[RPBE//rev-vdW-DF2] N2H4* → NH2NH* + H* on Mo(110) precovered with 1.7 C6H6/nm², slab cell with a surface area of 1.75 nm²: forward activation barrier from the adsorbed reactant = 0.59 eV, Ea of the reverse step, with the products adsorbed apart as the reference = 1.71 eV
[r²SCAN+rVV10//rev-vdW-DF2] dissociation of adsorbed CHCHCHCHC into adsorbed CCHCHCHC and H on the Al/Ru-terminated RuAl(110) surface (remark: the same calculation in rev-vdW-DF2 missed its lab check; the slab's lower magnetic state isn't used): forward activation barrier from the adsorbed reactant = 0.01 eV
[r²SCAN+rVV10//rev-vdW-DF2] CH3* + CH2* formation from C2H5* on the (210) plane of HfSi with a terminating Si layer (unit cell edges b < c < a) (remark: the same calculation in rev-vdW-DF2 missed its lab check): forward activation barrier from the adsorbed reactant = 1.36 eV
[optB88-vdW//rev-vdW-DF2] splitting of CH2C(O)CHCO* into co-products CH2C(CH)O* and CO* on the (111) face of platinum (remark: the same calculation in rev-vdW-DF2 missed its lab check): forward activation barrier from the adsorbed reactant = 0.88 eV